DFT results

## Rh3NiZn4 [#123], Ga_Zn center (14-fold site), dopant: Ga, 25%
PBEsol+SOC results
density of states within about 0.4 eV of the Fermi level: 0.504 states/eV per atom

## Sc4Te4Se [#12], (110) face, 15.1-Å-thick slab
LDA results
density of states within about 0.2 eV of the Fermi level: 0.546 states/eV per atom

## L12 TaIr3
r²SCAN+rVV10 results
density of states within about 0.4 eV of the Fermi level: 0.347 states/eV per atom

## Sr4MnRe3Si4 [#121]
HSE results
remark: not the ground state
density of states within about 0.4 eV of the Fermi level: 0.388 states/eV per atom
spin polarisation near the Fermi level: 16.16 %
largest spin moment on one atom: 4.054 μB

## chalcopyrite zinc germanium arsenide, Re_Zn center, on 1 of 8 sublattice sites
WC results
remark: doubtful: it includes the strain energy of another functional's geometry
substitution energy: 2.81 eV

## ScNi3B2 [#74]
SOGGA11 results
density of states within about 0.4 eV of the Fermi level: 0.543 states/eV per atom

## ordered AlP0.25As0.25Sb0.5 [#156]
HISS results
calculated band gap: 1.31 eV

## Pd3B2 [#167]
r²SCAN results
bulk modulus: 192 GPa

## A15 niobium-germanium [#223]
SOGGA results
density of states within about 0.4 eV of the Fermi level: 1.079 states/eV per atom

## Ge2Se3 [#12]
LDA results
density of states within about 0.4 eV of the Fermi level: 0.464 states/eV per atom

## Al6PAsSb4 [P1], B substituting for Al (site 6 of 6), 1 in 24
r²SCAN results
substitution energy: 2.52 eV

## ZrRhIn [#38]
MVS results
density of states within about 0.4 eV of the Fermi level: 0.716 states/eV per atom

## ordered Hf0.5Zr0.5NbSn [#107], neutral Nb_Sn center (next to 1 Hf, 4 Nb and 4 Zr), 30-atom supercell, referenced to the pure elements
r²SCAN results
formation energy: 3.06 eV

## Ag4Al5 [I4/mmm], (100) surface, 4.3 Å film
GGA-PBEsol results
remark: doubtful
density of states within about 0.2 eV of the Fermi level: 0.252 states/eV per atom

## Zr2Nb3Fe [#166], Co_Fe center, on 1 of 4 sublattice sites
AM05 results
remark: doubtful: it includes the strain energy of another functional's geometry
substitution energy: -0.03 eV

## ZrPdAl5 [#123], Pt_Pd center, on 1 of 4 sublattice sites
HSE results
substitution energy: -0.68 eV

## PdNi7 [#123]
GGA-PBEsol results
bulk modulus: 225 GPa

## aluminium oxide [#15], (110) face, 9.3-Å-thick slab
optPBE-vdW results
remark: doubtful: it includes the strain energy of another functional's geometry
surface energy: 1.46 J/m²
observed: Al2O3 (phase not stated): mean surface energy 0.9 J/m²

## Ca5Ag4Zn [#123], (101) face, 14.3-Å-thick slab
HSE results
remark: doubtful: it includes the strain energy of another functional's geometry
surface energy: 0.76 J/m²

## Ti3MoC4 [#166], (11-20) face, 6.1-Å-thick slab
HSEsol results
calculated band gap: 0.00 eV

## MnCoGe [#194], Mg_Co center, on 1 of 12 sublattice sites
GGA-PBEsol results
substitution energy: 1.51 eV

## tetragonal perovskite potassium niobium oxide, Hf_Nb center, on 1 of 6 sublattice sites
HSE results
remark: doubtful: it includes the strain energy of another functional's geometry
substitution energy: 0.76 eV

## cadmium telluride [#62], (001) face, 7.7-Å-thick slab
TPSS results
remark: doubtful: it includes the strain energy of another functional's geometry
surface energy: 0.05 J/m²

## half-Heusler HfRuSb, (110) face, 17.7-Å-thick slab
GGA-PBEsol results
calculated band gap: 0.00 eV

## ScNiAl [#157], Ga_Al center, on 1 of 9 sublattice sites
r²SCAN results
remark: doubtful: the cell's symmetry or starting geometry may have kept it from a lower structure
lattice constant a: 6.873 Å
lattice constant c: 3.442 Å
mean distance from the doped site to its 12 nearest neighbours: 2.830 Å

## CrAu8 [#139], (110) face, 12.2-Å-thick slab
r²SCAN results
magnetic moment: 0.49 μB per atom

## Hf3VCN3 [Amm2], neutral V-on-Hf antisite (next to 1 C and 5 N), 32-atom cell
LDA results
density of states within about 0.4 eV of the Fermi level: 0.454 states/eV per atom
spin polarisation near the Fermi level: 8.12 %
net spin moment of the cell: 3.229 μB
largest spin moment on one atom: 0.862 μB

## Sc3CoCu2 [#65], (010) face, 6.7-Å-thick slab
r²SCAN results
remark: doubtful: it includes the strain energy of another functional's geometry
surface energy: 1.35 J/m²

## Ag2SnS2Se [#36], (100) face, 18.3-Å-thick slab
HSE results
mean distance to the nearest neighbour: 2.443 Å
distance between the film's outermost nuclei: 16.69 Å
shortest distance between two atoms: 2.364 Å

## Rh2NiAl4 [R-3m]
r²SCAN results
density of states within about 0.4 eV of the Fermi level: 0.305 states/eV per atom

## LaGe3 [R-3m], neutral He interstitial, 48-atom cell
GGA-PBEsol results
largest shift of a host atom: 0.159 Å

## Mg5In6Al [#71], (001) face, 20.4-Å-thick slab
GGA-PBEsol results
surface energy: 0.66 J/m²